Computed values

At the SCAN+rVV10 level, the (010) surface of MgCdZnSe3 in Imm2 (8.3 Å film) shows a theoretical band gap of 2.22 eV. According to r²SCAN, a neutral vacant I site in CaCsI$_3$ in R-3c (30-atom supercell) has a net spin magnetic moment per cell of 1 μ_B and a largest on-site spin moment of 0.089 μ_B. At the N12 level, a neutral He interstitial in LaY5As6 in C2/m (36-atom cell, from the pure elements) (remark: doubtful: it includes the strain energy of another functional's geometry) shows an E$_{form}$ of 1.56 eV. According to r²SCAN, a neutral vacant Si site (9-fold site) in Pt$_4$ScMgSi$_2$ in Amm2 (24-atom supercell) has a mean density of states in a window of roughly ±0.4 eV centred on E$_F$ of 0.331 states/eV per atom. According to PBEsol, Pt substituting for Pd (site 4 of 4) in Co7Pd4Ni3 in P3m1 (8.33% Pt) (remark: doubtful: differences from other cells or methods may come from unequal k-meshes, smearings or other settings) has a net spin magnetic moment per cell of 44.43 μ_B. At the PBEsol level, Ga$_4$Rh$_5$Mo in P4/mmm shows a K$_0$ of 230 GPa. According to r²SCAN, HfTe$_3$Se in Ama2 has a formation energy from the elements of -0.64 eV atom⁻¹. At the MS-PBEl level, Co substituting for Ni (6-fold site) in Ni2AgAl3 in P3m1 (1 in 8) (remark: doubtful: it includes the strain energy of another functional's geometry) shows a ΔE$_{sub}$ of 0.37 eV.